Si(001)-(2×1):Cl surface, band of the Ge-Cl stretch of Cl bonded to Ge (one mode per cell) at the reacting site before the step H(g) + Cl* → HCl(g) (at a surface Ge atom next to Ge), computational cell 2.4 nm² in area / GGA-PBEsol / vibrational frequency in the harmonic approximation 396 cm^-1
SiO2 (amorphous, surface OH: 4.1 nm⁻²), band of the Si-O stretch of OH bonded to Hf and Si (one mode per cell) at the reacting site before the step O-H* + O-HfCl3* → (O)2HfCl2* + HCl (earlier: HfCl4 binds at O-H and loses Cl as HCl), computational cell 1.5 nm² in area / r2SCAN+rVV10 (remark: such values missed their lab check in r2SCAN+rVV10; one small patch, and a learned potential made the glass) / vibrational frequency in the harmonic approximation 846 cm^-1
beta-N4Si3, Ti–H complex (Ti_Si–H_i), charge -2, Cs symmetry, local vibrational mode: the 2nd highest of 7 / PBEsol at r2SCAN's lattice / harmonic mode frequency ω (84-site supercell, Brillouin zone sampled at one point) 1569 cm^-1